1. alpha-quartz germanium(IV) oxide (space group P3121), defect pair of a N-for-O substitution and a Hf-for-Ge substitution, charge +1, spin 1, about C1 symmetry: HSE06 net spin magnetization summed over all Ge sites 0.00 electrons, net spin magnetization summed over all Hf sites -0.02 electrons, net spin magnetization summed over all N sites 1.87 electrons, net spin magnetization summed over all O sites 0.14 electrons